Calculated properties

monoclinic RbAgHfTe₃ (P2₁/m); DFT (PBEsol); closest atom–atom distance: 2.748 angstrom
monoclinic Ga₂Al₃P₂As₃ (Cm); DFT (PBEsol); closest atom–atom distance: 2.365 angstrom
Al4PAs3 (Cm); DFT (PBE); closest atom–atom distance: 2.393 angstrom
TiTaSi4 (C2/m); DFT (PBE); closest atom–atom distance: 2.381 angstrom
TaMoGe2Si2 (C2/m); DFT (PBEsol); closest atom–atom distance: 2.679 angstrom
monoclinic TiSiN₂O (Cc); DFT (PBEsol); closest atom–atom distance: 1.636 angstrom
monoclinic HfTiO₄ (P2/c); DFT (PBE); closest atom–atom distance: 1.929 angstrom
monoclinic Mg₂ZnO₃ (C2/m); DFT (PBEsol); closest atom–atom distance: 2.091 angstrom
Ga3AlAs4 (Cm); DFT (PBE); closest atom–atom distance: 2.481 angstrom
monoclinic Ti₂SiTe₆ (C2/m); DFT (PBE); closest atom–atom distance: 2.720 angstrom
monoclinic Ga₂S₂Se (Cc); DFT (PBEsol); closest atom–atom distance: 2.335 angstrom
monoclinic Nb₂Mo₃ (C2/m); DFT (PBE); closest atom–atom distance: 2.754 angstrom